Computed values

* 4-atom Pt cluster on β-Si3N4(10-10) with 4.5 NH2 and 4.5 NH per nm²: r²SCAN+rVV10 (remark: this method missed its lab check; reactions weren't searched for, so a lower one may exist) ΔE (surface-bond-breaking vs lowest-energy intact configuration) -0.69 eV
* unsupported ultrathin film of rutile-phase TiO2 (P42/mnm) consisting of 10 cation planes parallel to (001), (2×2) cell, 4 HF(ads)/84 Å² on each side: r²SCAN+rVV10 (remark: not checked against measurements) cation sublattice layer spacing L1–L2 (L1 at the surface, both faces averaged) 1.196 Å, cation sublattice layer spacing L2–L3 (L1 at the surface, both faces averaged) 1.733 Å, cation sublattice layer spacing L3–L4 (L1 at the surface, both faces averaged) 1.260 Å, cation sublattice layer spacing L4–L5 (L1 at the surface, both faces averaged) 1.684 Å, cation sublattice layer spacing L5–L6 (L1 at the surface, both faces averaged) 1.280 Å